| Crystal | Space group | Case | Method | Remark | DOS near E_F (about ±0.2 eV) [states/eV per atom] |
|---|---|---|---|---|---|
| Co1 Ir2 Ni1 Si4 | #6 | +5.4% [001]/[010] shear strain | PBE | doubtful | 0.251 |
| Ge1 Sc1 Si1 W1 | #26 | - | WC | - | 0.637 |
| C4 Nb1 Ti3 | #215 | -1% [110] uniaxial strain | r2SCAN | - | 0.388 |
| Ca3Hf3Si2C2 | P-4m2 | - | WC | - | 0.492 |